Relaxed structures from a DFT study of Sb on Ge's site next to a vacancy of Ge in Ge (Fd-3m); at the measured lattice

They can include metastable forms, forms that only their symmetry keeps from distorting, and reference structures, such as a clean host or a free molecule. Many lattices were held, and may come from another functional. Learned potentials proposed many of the starting structures, and made any amorphous part.

A supercell with the defect (214 Ge and 1 Sb atoms, charge -2, net moment 1 μB), relaxed in HSE06:
215
Lattice="-16.9712 0.0001 0 -0.0001 16.9732 0 0 0 -16.9735" pbc="T T T"
Ge -16.267 0.702 -16.262
Ge -10.606 0.7 -16.263
Ge -4.947 0.705 -16.259
Ge -13.433 3.528 -16.269
Ge -7.774 3.537 -16.261
Ge -2.123 3.538 -16.259
Ge -16.257 6.357 -16.273
Ge -10.6 6.368 -16.266
Ge -4.949 6.369 -16.259
Ge -13.432 9.19 -16.271
Ge -7.773 9.196 -16.26
Ge -10.611 12.022 -16.259
Ge -7.775 14.847 -16.261
Ge -13.441 14.85 -16.261
Ge -2.132 9.205 -16.242
Ge -16.277 12.041 -16.239
Ge -4.9 12.008 -16.212
Ge -2.109 14.831 -16.242
Ge -14.848 4.942 -14.854
Ge -12.014 7.782 -14.854
Ge -0.716 7.752 -14.868
Ge -14.842 10.607 -14.86
Ge -12.018 2.117 -14.848
Ge -6.363 2.118 -14.845
Ge -0.71 2.118 -14.847
Ge -9.187 4.955 -14.849
Ge -3.536 4.953 -14.843
Ge -6.35 7.793 -14.841
Ge -9.189 10.612 -14.847
Ge -12.026 13.437 -14.844
Ge -6.353 13.434 -14.845
Ge -0.761 13.384 -14.772
Ge -14.856 16.265 -14.846
Ge -9.19 16.261 -14.847
Ge -3.534 16.258 -14.848
Ge -3.435 10.65 -14.734
Ge -13.44 0.702 -13.435
Ge -7.777 0.702 -13.432
Ge -2.122 0.702 -13.43
Ge -16.27 3.535 -13.432
Ge -10.6 3.532 -13.437
Ge -4.955 3.537 -13.432
Ge -13.429 6.357 -13.444
Ge -7.771 6.37 -13.435
Ge -2.149 6.382 -13.417
Ge -10.609 9.199 -13.432
Ge -4.911 9.187 -13.42
Ge -13.461 12.04 -13.427
Ge -7.773 12.02 -13.43
Ge -16.263 14.837 -13.44
Ge -10.611 14.85 -13.431
Ge -4.932 14.837 -13.42
Sb -16.516 9.42 -13.181
Ge -1.878 11.855 -13.141
Ge -14.854 2.119 -12.02
Ge -9.188 2.119 -12.017
Ge -3.533 2.127 -12.02
Ge -12.015 4.946 -12.024
Ge -6.355 4.963 -12.017
Ge -0.706 4.963 -12.024
Ge -14.832 7.75 -12.013
Ge -9.189 7.786 -12.023
Ge -12.035 10.609 -12.025
Ge -6.339 10.613 -12.02
Ge -14.929 13.385 -11.975
Ge -9.192 13.434 -12.021
Ge -3.484 13.397 -12.046
Ge -12.031 16.26 -12.02
Ge -6.357 16.261 -12.021
Ge -0.708 16.254 -12.022
Ge -3.457 7.862 -11.947
Ge -1.857 9.482 -10.869
Ge -16.554 11.858 -10.844
Ge -16.271 0.703 -10.608
Ge -10.614 0.703 -10.61
Ge -4.954 0.712 -10.604
Ge -13.443 3.538 -10.607
Ge -7.778 3.545 -10.61
Ge -2.122 3.545 -10.608
Ge -16.284 6.381 -10.581
Ge -10.611 6.373 -10.61
Ge -4.922 6.391 -10.625
Ge -13.458 9.203 -10.598
Ge -7.77 9.197 -10.609
Ge -10.615 12.02 -10.609
Ge -4.921 12.026 -10.593
Ge -13.461 14.83 -10.621
Ge -7.777 14.847 -10.603
Ge -2.136 14.845 -10.595
Ge -0.783 7.86 -9.271
Ge -14.965 10.644 -9.291
Ge -3.463 10.552 -9.267
Ge -12.025 2.122 -9.197
Ge -6.367 2.13 -9.193
Ge -0.71 2.127 -9.197
Ge -14.858 4.953 -9.193
Ge -9.193 4.959 -9.196
Ge -3.535 4.962 -9.194
Ge -12.026 7.788 -9.194
Ge -6.352 7.783 -9.196
Ge -9.189 10.612 -9.2
Ge -12.034 13.435 -9.198
Ge -6.357 13.434 -9.197
Ge -0.689 13.398 -9.245
Ge -14.854 16.258 -9.197
Ge -9.199 16.263 -9.197
Ge -3.538 16.274 -9.192
Ge -13.442 0.704 -7.783
Ge -7.784 0.707 -7.781
Ge -2.126 0.712 -7.776
Ge -16.269 3.536 -7.774
Ge -10.611 3.541 -7.784
Ge -4.948 3.543 -7.782
Ge -13.443 6.369 -7.781
Ge -7.776 6.373 -7.783
Ge -2.105 6.39 -7.806
Ge -16.282 9.184 -7.816
Ge -10.61 9.202 -7.782
Ge -4.923 9.217 -7.807
Ge -13.489 12.008 -7.829
Ge -7.774 12.025 -7.781
Ge -2.138 12.024 -7.808
Ge -16.281 14.836 -7.798
Ge -10.614 14.847 -7.781
Ge -4.954 14.853 -7.776
Ge -14.856 2.118 -6.367
Ge -9.195 2.127 -6.368
Ge -3.537 2.13 -6.362
Ge -12.024 4.956 -6.369
Ge -6.362 4.959 -6.368
Ge -0.713 4.962 -6.373
Ge -14.86 7.792 -6.378
Ge -9.19 7.787 -6.369
Ge -3.534 7.783 -6.378
Ge -12.044 10.614 -6.387
Ge -6.354 10.608 -6.375
Ge -0.71 10.612 -6.39
Ge -14.857 13.433 -6.377
Ge -9.196 13.434 -6.371
Ge -3.533 13.434 -6.372
Ge -12.027 16.263 -6.37
Ge -6.366 16.268 -6.364
Ge -0.709 16.261 -6.373
Ge -16.269 0.702 -4.952
Ge -10.612 0.705 -4.953
Ge -13.441 3.537 -4.955
Ge -7.776 3.542 -4.953
Ge -2.12 3.545 -4.951
Ge -16.266 6.37 -4.958
Ge -10.607 6.371 -4.956
Ge -4.947 6.373 -4.953
Ge -13.442 9.196 -4.956
Ge -7.774 9.199 -4.954
Ge -2.121 9.197 -4.96
Ge -16.271 12.02 -4.956
Ge -10.616 12.024 -4.956
Ge -4.949 12.025 -4.955
Ge -13.441 14.847 -4.954
Ge -2.127 14.847 -4.952
Ge -4.948 0.707 -4.946
Ge -7.782 14.848 -4.948
Ge -12.026 2.122 -3.538
Ge -6.361 2.127 -3.534
Ge -0.713 2.119 -3.541
Ge -14.852 4.955 -3.542
Ge -9.19 4.957 -3.539
Ge -3.534 4.959 -3.536
Ge -12.02 7.786 -3.542
Ge -6.36 7.787 -3.538
Ge -0.707 7.786 -3.54
Ge -14.854 10.612 -3.54
Ge -9.187 10.61 -3.542
Ge -3.529 10.612 -3.539
Ge -12.028 13.434 -3.537
Ge -6.36 13.435 -3.533
Ge -0.709 13.433 -3.537
Ge -14.855 16.26 -3.539
Ge -9.195 16.265 -3.534
Ge -3.533 16.263 -3.53
Ge -13.439 0.7 -2.123
Ge -7.776 0.705 -2.117
Ge -2.12 0.703 -2.115
Ge -16.264 3.532 -2.129
Ge -10.606 3.536 -2.122
Ge -4.946 3.541 -2.118
Ge -13.436 6.367 -2.129
Ge -7.774 6.371 -2.122
Ge -2.12 6.373 -2.118
Ge -16.269 9.199 -2.12
Ge -10.603 9.199 -2.125
Ge -4.948 9.201 -2.118
Ge -13.443 12.022 -2.117
Ge -7.773 12.024 -2.113
Ge -2.121 12.021 -2.113
Ge -16.27 14.85 -2.117
Ge -10.611 14.846 -2.118
Ge -4.949 14.847 -2.115
Ge -14.854 2.116 -0.711
Ge -9.191 2.122 -0.703
Ge -3.534 2.122 -0.703
Ge -0.707 4.946 -0.713
Ge -12.019 4.955 -0.709
Ge -6.36 4.956 -0.705
Ge -14.848 7.781 -0.715
Ge -9.187 7.786 -0.708
Ge -3.535 7.788 -0.702
Ge -12.018 10.609 -0.71
Ge -6.342 10.614 -0.684
Ge -0.705 10.609 -0.693
Ge -14.858 13.436 -0.703
Ge -9.192 13.434 -0.7
Ge -3.533 13.435 -0.695
Ge -12.025 16.261 -0.704
Ge -6.36 16.263 -0.702
Ge -0.71 16.26 -0.698
